DFT results

compound & system & method & remark & result \\
\hline
Rh(cyclo[CCHCHCHCH]) on the Rh(211) surface & - & r2SCAN+rVV10//rev-vdW-DF2 & the same calculation in rev-vdW-DF2 missed its lab check; the slab's lower magnetic state isn't used & formation energy with Rh(s), CH$_4$(g) and H$_2$(g) as reference states 4.97 eV \\
Ir(CH3C(O)CC(CH3)O)(cod) adsorbed on Ir(111) & cod: 1,5-cyclooctadiene & RPBE//rev-vdW-DF2 & the same calculation in rev-vdW-DF2 missed its lab check & energy of formation from Ir(s), CH$_4$(g), H$_2$O(g) and H$_2$(g) 16.17 eV \\
RuHCl(CO)$_3$ on the (0001) surface of ruthenium & - & r2SCAN+rVV10//rev-vdW-DF2 & the same calculation in rev-vdW-DF2 missed its lab check; a ligand is bound by another atom than usual; some starts fell apart, so it may be short-lived & formation energy relative to Ru(s), CH$_4$(g), H$_2$O(g), HCl(g) and H$_2$(g) 2.18 eV \\
hydrogen interstitial in low-density a-InGaZnO$_4$ with a density of 5.24 g cm⁻³ & mean over 3 sites with 1 In + 1 Ga + 1 Zn around the hydroxyl's O, Fermi level at the conduction band minimum, against ½H2 & HSE06 & a learned potential made the glass; not checked against measurements & E$_{form}$, charge state +1 -0.55 eV \\
CH on Al/Sc-terminated Al$_3$Sc(111) at an initial Al adatom coverage of 13.8 × 10¹⁴ cm⁻² & in-plane cell area 1.16 nm² & optB88-vdW//rev-vdW-DF2 & the same calculation in rev-vdW-DF2 missed its lab check on clean surfaces & formation energy with CH$_4$(g) and H$_2$(g) as reference states 0.56 eV; change in adsorbate binding energy from the clean surface (positive = weakened, negative = strengthened) -0.65 eV \\
P2 adsorbed on Si-terminated t-MoSi$_2$(112) & - & r2SCAN+rVV10//rev-vdW-DF2 & the same calculation in rev-vdW-DF2 missed its lab check; the surface itself rearranges & formation energy with PH$_3$(g) and H$_2$(g) as reference states -2.06 eV \\
Cl interstitial in amorphous Ga$_2$O$_3$ & E$_F$ = E$_{CBM}$, with respect to ½Cl$_2$, site geometry at charge -1: chloride ion, d(Cl–Ga) = 2.35 and 2.55 Å & r2SCAN & a learned potential made the glass; not checked against measurements; one site in one model & E$_{form}$, charge state -1 -0.64 eV \\
CH$_3$C(CH$_2$)CH$_2$ on the (111) surface of molybdenum & - & rev-vdW-DF2 & this method missed its lab check & formation energy with CH$_4$(g) and H$_2$(g) as reference states 2.10 eV \\
BN/RuSi(110) (CsCl-type, Ru/Si-terminated) & - & rev-vdW-DF2 & this method missed its lab check; the surface itself rearranges & formation energy w.r.t. BH$_3$(g) + NH$_3$(g) + H$_2$(g) -0.31 eV \\
Nb(CH$_3$)$_2$Cl/NbSi$_2$(10-12) (Si-terminated) & - & r2SCAN+rVV10//rev-vdW-DF2 & the same calculation in rev-vdW-DF2 missed its lab check; the surface itself rearranges & energy of formation from Nb(s), CH$_4$(g), HCl(g) and H$_2$(g) -1.16 eV \\
CH$_3$NC(CH$_3$)N/RuAl(100) (Al-terminated) & - & optB88-vdW//rev-vdW-DF2 & the same calculation in rev-vdW-DF2 missed its lab check; the program warned about an electronic state & formation energy w.r.t. CH$_4$(g) + NH$_3$(g) + H$_2$(g) 1.59 eV \\
interstitial F in amorphous In-Ga-Zn oxide (In:Ga:Zn = 2:1:2) & at a site where it rests at charge -1 as a fluoride ion, with F bonded to Zn at 1.91 Å, Zn at 2.21 Å, In at 2.40 Å, Fermi level at the conduction band minimum, against ½F2 & DD-PBE0 & a learned potential made the glass; not checked against measurements; one site in one model & E$_{form}$, charge state -1 -3.49 eV \\
CH$_3$CH(CH$_3$)NCHCNC(CH$_2$)CH$_3$* on the Ni-terminated δ-Ni$_2$Si(100) surface (axes b < a < c) & - & RPBE//rev-vdW-DF2 & the same calculation in rev-vdW-DF2 missed its lab check & formation energy w.r.t. CH$_4$(g) + NH$_3$(g) + H$_2$(g) 10.10 eV \\
CH3NH adsorbed on Cu(111) & - & optB88-vdW//rev-vdW-DF2 & the same calculation in rev-vdW-DF2 missed its lab check & formation energy w.r.t. CH$_4$(g) + NH$_3$(g) + H$_2$(g) 0.97 eV \\